Q: What does MS2 give for Zr3Si3N8 in #159?
A: The calculated energy band gap is 2.29 eV.

Task: estimate the DFT (PBEsol) result for Ga3PAs2 in #9 ((010) biaxial strain, ε = +0.75%).
Answer: reciprocal of the direction-averaged inverse hole effective mass 0.120 m0, energy difference ΔE with respect to the unstrained lattice 1.090 meV atom⁻¹ and mean in-plane stress σ_∥ (positive = tensile) 1.190 GPa